Simulation summary

When tetragonal BNi2 (I4/mcm, No. 140) (uniaxial strain ∥ [001]: +0.5%) is calculated with mBEEF, the electronic DOS in a window of about ±0.2 eV centered on the Fermi energy is 0.562 states/eV per atom. We ran HSE12+SOC on La2Au3Al4Ge (P-4m2) (-3% uniaxial strain along [100]) and found that its electronic DOS in a window of about ±0.2 eV centered on the Fermi energy is 0.290 states/eV per atom.